| compound | symmetry | system | method | calculated bandgap [eV] |
|---|---|---|---|---|
| Ca3Sn | P63/mmc | (0001) surface, 5.6 Å film | HSE06 | 0.00 |
| monoclinic Pt2Ag2Ta | Cm | - | HSE06 | 0.00 |
| triclinic ordered Mo1.5W0.5OsTe4 | P1 | - | r2SCAN+rVV10 | 0.49 |
| tetragonal Zn4Pt5Sc | P4/mmm | - | HSEsol | 0.00 |
| tetragonal AgNiLaSi2 | P4/nmm | (100) facet, t_film = 4.2 Å | r²SCAN | 0.00 |
| orthorhombic LiKO | Cmce | (001) facet, t_film = 9.6 Å | GW (G₀W₀@PBE) | 4.00 |
| monoclinic Sb6S4Se2Te3 | Cm | two-dimensional (2D) nanosheet, number of layers: 1 | HSE12s | 1.00 |
| Nb2V2C3 | C2/m | (001) surface, 14.9 Å film | SOGGA | 0.00 |
| rhombohedral V3ZrC4 | R-3m | - | HSE12s | 0.00 |
| rhombohedral AuRh2Y4 | R-3m | (10-11) facet, t_film = 12.4 Å | BEEF-vdW | 0.00 |
| monoclinic AgPd4O8 | C2/m | - | r2SCAN+rVV10 | 0.00 |
| BaSrPtO3 | C2/m | (100) surface, 19.4 Å film | AM05 | 0.27 |
| hexagonal Sn3PtRu2Mg3 | P-62m | (10-10) facet, t_film = 19.4 Å | HSE06 | 0.00 |
| cubic ordered LiHf0.25Ti0.75RhPb | P-43m | - | PBEsol | 1.01 |
| Be2SnSiSbAs3 | P1 | - | HSE06 | 0.92 |
| Li5CuO4 | P-1 | - | PBEsol | 0.99 |